Calculations on GdScP2 (space group R-3m) with MACE-MPA-0 (machine-learned potential) yield a formation energy of -1.54 eV per atom.